[DFT-PBEsol] Zr vacancy on Si-terminated C49 ZrSi2(021), without surface reconstruction (remark: the same calculation in r2SCAN missed its lab check on pure metals' adatoms; its lowest form is Si vacancy plus Si on Zr's site; a lower path may exist; a lower form of the defect may exist; may not be converged with the cell's size; another, rearranged cut of this plane is lower; this ideal face wouldn't be stable in equilibrium): migration barrier along [100] = 2.95 eV, activation energy for diffusion along [100] (formation + migration), stoichiometric crystal at 300 °C = 3.90 eV, migration barrier along [100] relative to the lowest metastable state on the path = 2.45 eV, relative saddle energy (path ∥ [100], unreconstructed defect taken as zero) = 2.50 eV
[RPBE//rev-vdW-DF2] reaction Si2H6* → 2 SiH3* on Ni/Si-terminated NiSi(111) precovered with 2.6 Si per nm², supercell area of 1.16 nm² (remark: the reactant is unbound in this method, so this means little): barrier height from the adsorbed reactant to the transition state = 1.07 eV
[DFT (LDA)] perovskite compound SrSnO3, biaxially strained (110) film, ε = +2%, Pnma structure, a_pc ≤ b_pc, single domain, clamped (constant strain), T = 0 K (remark: not checked against measurements): out-of-plane dielectric constant between fields of ±1 MV/cm = 15.5, induced out-of-plane polarisation at a field of 1 MV/cm = 1.29 μC/cm², ESD (1 MV/cm, field normal to film) = 0.64 J/cm³
[r2SCAN with HSE06 band edges] LiNbO3-type LiTaO3, arsenic interstitial (As_i), growth conditions chosen to minimise the dopant's formation energy, As chemical potential 0 eV referenced to the element (remark: a lower state may be missing; the guest may have taken a host atom's site; not checked against measurements): defect formation energy ΔH_D,q (q = +3, E_F = E_V) = -6.66 eV, defect formation energy ΔH_D,q (q = +1, E_F = E_V) = 1.72 eV, formation energy ΔE_f with the Fermi level at the center of the bandgap = 1.50 eV
[HSE06+D3(BJ)] interstitial H near the interface of amorphous HfO2 on monolayer WSe2, 6.7 Å into the amorphous HfO2 from interface 2, bonded to 1 O at charge +1, bonded to 2 Hf at charge -1 (remark: one site in one model; this method missed its lab check; includes rebonding): total mass-weighted displacement, +1/-1 = 16.4 amu^½ Å
[rev-vdW-DF2] reaction Ru(EtCp)(dmpd)* → Ru(cyclo[C(CHCH3)CHCHCHCH])(dmpd)* + H* on Ru(0001) precovered with 10.1 H per nm², 1.59 nm² cell, dmpd: 2,4-dimethylpentadienyl (remark: the search may have missed a lower arrangement of the layer): r(C···H) of the scissile bond in the transition structure = 1.44 Å, TS imaginary mode frequency with a frozen slab (absolute value) = 845 1/cm, net Bader charge of the adsorbate at the transition state = -0.03 e, ZPE correction to E_a,fwd = -0.18 eV
[DD-r2SCAN] beta-Si3N4 [P63/m], Zn on Si's site, net spin 2 μB at charge 0 and 1 μB at charge -1 (remark: from an extrapolated curve; such values missed their lab check): energy released on relaxing charge state 0 from the equilibrium geometry of charge state -1 to its own = 0.72 eV, Huang–Rhys factor S for relaxation in charge state 0 from the geometry of charge state -1 = 11
[HSE06 on r2SCAN geometries] amorphous GaZnO_x (Ga/Zn = 5/1), H atom (of a hydroxyl; nearest O at 1.044 and 1.41 Å; its O has Ga at 1.84 Å (which has 4 O), Ga at 1.89 Å (5 O)) at interstitial H (charge +1; as a hydroxyl; nearest metals Ga at 2.3 Å, Ga at 2.4 Å, Zn at 2.4 Å, Ga at 2.7 Å and Ga at 2.8 Å) (remark: such values missed their lab check, which had only other elements; a learned potential made the glass): C_Q(²H) = 0.110 MHz, quadrupolar asymmetry parameter η_Q = 0.11
[binary-encounter-Bethe (BEB) theory on Hartree-Fock orbitals with an ωB97M-V threshold] gaseous LuCl2, name: lutetium dichloride (remark: not checked against measurements; Hartree-Fock's electronic state may differ from DFT's): maximum of the total ionization cross section σ_ion(E) for electron collisions = 10.5 Å², electron energy E_max at peak ionization cross section = 69 eV
[scalar-relativistic r2SCAN] two-atom system of uncharged Be and Sn in free space, most stable electronic state found, plus sign indicates excess positive charge on the Sn side: μ at 0.4 Å separation = -0.11 D, μ at 0.45 Å separation = -0.28 D, μ at 0.5 Å separation = -0.67 D, μ at 0.6 Å separation = -0.96 D, μ at 0.7 Å separation = 0.47 D, μ at 0.8 Å separation = 0.31 D
[DFT-r2SCAN] a-InGaZnO (In:Ga:Zn = 2:2:1), Ga atom (bonded to 5 O; 2.42 Å from the defect) at interstitial H (charge +1; as a hydroxyl; nearest metals Ga at 2.4 Å, Zn at 2.5 Å, Ga at 2.5 Å, Ga at 2.8 Å and In at 2.9 Å) (remark: such values missed their lab check; a learned potential made the glass; includes a lasting rearrangement of the glass): ⁷¹Ga NMR quadrupolar coupling parameter C_Q = 16.8 MHz, quadrupolar asymmetry parameter η_Q = 0.52
[rev-vdW-DF2] elementary step Ti(CH3)Cl* + * → Ti(CH3)* + Cl* on Al3Ti(110) with Al termination (remark: this method puts whole depositions too far uphill): reaction energy relative to isolated adsorbed species, without coadsorbate interactions = 0.88 eV
[ωB97M(2)//PBE0-D3(BJ)] gas-phase reaction Si(nPr)Cl3 → SiCl3 + nPr: bond strength as the dissociation enthalpy at T = 298 K = 390.4 kJ/mol
[DD-r2SCAN] α-quartz SiO2, oxygen-site selenium (Se_O), total magnetic moment 1 μB for q = -1 and 0 μB for q = -2, metastable configuration at q = -2 (remark: one charge is never the lowest (negative U); it has rearranged away from the named sites; such values missed their lab check): energy released on relaxing charge state -1 from the equilibrium geometry of charge state -2 to its own = 3.29 eV, energy released on relaxing charge state -2 from the equilibrium geometry of charge state -1 to its own = 1.90 eV
[RPBE] pseudomorphic Ta overlayer on Pt(100) (remark: the same calculation in r2SCAN+rVV10 missed its lab check on wetting): differential formation energy per atom of monolayer 1, unstrained bulk metal reference (wetting if negative) = -0.12 eV, differential formation energy per atom of monolayer 2 (reference: unstrained bulk metal) = -0.31 eV, differential formation energy per atom of monolayer 3 (reference: unstrained bulk metal) = 0.29 eV, difference in surface energy between the 1 ML-covered and clean substrate, film atoms referenced to the bulk metal = -0.25 J/m2, E_b(1 ML) = (E_slab + N E_atom − E_ML/slab)/N = 7.60 eV, energy per film atom to move the first monolayer from on top of the substrate to just below its top layer = -1.88 eV
[r2SCAN+rVV10] wurtzite-structured Ga0.67Sc0.33N(0001) thin film with nitrogen-terminated MoN(0001) top and bottom electrodes shorted together, 8 cation planes thick, ordered alloy with zigzag chains of the rarer cation, NiAs-type MoN strained to fit the film, abrupt single-domain model, at the interface that the polarization points toward (remark: not checked against measurements; an electrode reconstructed): number of contacts from film Sc to electrode Mo, normalized by interface area = 3.5 per nm², min. contact length (film Sc to electrode Mo) = 2.98 Å, mean interfacial bond length between film Sc and electrode Mo = 2.98 Å
[DFT-r2SCAN] added hydrogen atom in amorphous TiN, in one cell, at the highest saddle of the easiest endless path, with nearby atoms N 1.40, Ti 1.78, Ti 2.26 Å away (remark: a learned potential made the glass): Bader effective charge of H = -0.10 e, estimated hydrogen partial volume v_H = 1.1 Å3, max. host atom displacement (Ti moves most) = 0.20 Å
[DFT-r2SCAN] amorphous InZnO_x (In/Zn = 1/1), O atom (bonded to 3 In and 1 Zn; 2.62 Å from the defect) at interstitial H (charge -1; as H on metal; nearest metals Zn at 1.7 Å, In at 1.8 Å, Zn at 2.5 Å, In at 2.8 Å and Zn at 3.3 Å) (remark: not checked against measurements; a learned potential made the glass; usually not the lowest form at this charge; without the cell's charged background, about 0.2 eV higher per unit of positive charge; with the core hole its sign may differ): O 1s XPS binding energy shift (initial-state approximation) referenced to the mean of all O sites in the defect-free film = 0.06 eV, defect-induced initial-state shift in the O 1s binding energy of the same atom = -0.40 eV
[harmonic transition-state theory on optB88-vdW//rev-vdW-DF2] splitting of adsorbed SiHBr into adsorbed SiBr and one hydrogen adatom on the silicon-terminated (10-11) plane of hexagonal MoSi2 (remark: the same calculation in rev-vdW-DF2 missed its lab check on barriers): log10(k_f/s⁻¹) at 200 °C = 11.7, log10(k_f/s⁻¹) at 300 °C = 12.0, log10(k_f/s⁻¹) at 400 °C = 12.2, log10 of the backward rate constant in site⁻¹ s⁻¹ at 300 °C and unit coverages = 8.5
[ωB97X-D3(BJ)] gaseous GaCl3(OMe2)⁺, doublet, cation of: trichloro(dimethyl ether)gallium: zero-point vibrational energy = 2.356 eV
[transition-state theory on PBEsol with r2SCAN+rVV10's prefactor] single Mo adatom on W(110) with 0.25 ML Ag substituted into the top layer (remark: not checked against measurements; the added element's arrangement is assumed; the prefactor is assumed, and may be tenfold off): Γ_ex per path for adatom exchange with a surface atom at 25 °C = 5e-17 s⁻¹, Γ_ex per path for adatom exchange with a surface atom at 100 °C = 3.6e-11 s⁻¹, Γ_ex per path for adatom exchange with a surface atom at 250 °C = 0.00017 s⁻¹, Γ_ex per path for adatom exchange with a surface atom at 400 °C = 0.86 s⁻¹
[harmonic free energies on optB88-vdW//rev-vdW-DF2] an adlayer of NH3 on Si-terminated CoSi2(111), 1.12 nm² cell (remark: not checked against measurements; rough, and ignores reactions): equilibrium areal density of the adsorbate at 200 °C and a NH3 pressure of 10 Pa = 0.0 per nm², equilibrium areal density of the adsorbate at 300 °C and a NH3 pressure of 10 Pa = 0.0 per nm², equilibrium areal density of the adsorbate at 400 °C and a NH3 pressure of 10 Pa = 0.0 per nm²
[HSE06 on r2SCAN geometries] a-InGaZnO (In:Ga:Zn = 3:1:2), O atom (of a hydroxyl; neighbours Zn at 1.94 Å (which has 4 O), Zn at 2.11 Å (4 O), In at 2.30 Å (6 O); H at 0.975 Å; 0.98 Å from the defect) at interstitial H (charge +1; as a hydroxyl; nearest metals Zn at 2.3 Å, Zn at 2.5 Å, Zn at 2.5 Å, In at 2.6 Å and In at 2.7 Å) (remark: such values missed their lab check; a learned potential made the glass): C_Q (e²qQ/h) of ¹⁷O = -5.29 MHz, quadrupolar asymmetry parameter η_Q = 0.52
[HSE06 ΔSCF on r2SCAN geometries] rutile GeO2 [P42/mnm], F on O's site, charge +1, atom: O with 3 Ge at 1.86 to 1.95 Å and 1 F at 2.40 Å, 2.4 Å from the defect (remark: such values missed their lab check): O 1s XPS chemical shift relative to the defect-free host = 0.72 eV